DFT results

| compound | case | functional | remark | O 1s BE shift (initial state only) vs. mean O BE of the defect-free film [eV] | change in the atom's initial-state O 1s binding energy on introducing the defect [eV] |
|---|---|---|---|---|---|
| amorphous InGaZnO4 of low density (5.53 g/cm³) | O atom (bonded to 1 In, 1 Ga and 1 Zn; 1.62 Å from the defect) at interstitial H (charge +1; as a hydroxyl; nearest metals Zn at 2.5 Å, In at 2.6 Å, In at 2.6 Å, In at 2.7 Å and Ga at 2.9 Å) | r²SCAN | not checked against measurements; a learned potential made the glass; without the cell's charged background, about 0.2 eV higher per unit of positive charge; with the core hole its sign may differ | 0.42 | 0.68 |